compound; space group; system; method; ionization potential [eV]
Pb6CdTeO10 (1 1 0); C222_1; top layer Pb, then a half layer of Pb2O2 and O, from the bulk band edges; HSE06; 5.54
Mo2NCl7 (1 0 -1); P-1; top layer a half layer of N, then 2 Cl, 2 Cl, MoCl2, Mo, 2 Cl, Mo, MoCl2, 2 Cl, 2 Cl, 2 N, 2 Cl, 2 Cl, MoCl2 and Mo, from the bulk band edges; r2SCAN+U+rVV10; 7.40
SnSiO3 (0 1 0); P2/c; top layer Sn2O2 (out of Sn2O6), then 4 O (out of Sn2O6) and 2 Si, from the bulk band edges; r²SCAN; 5.90
Ca2Al2SiO7 (0 0 1); P2_1; top layer O, then CaSiO, from the bulk band edges; r²SCAN; 7.98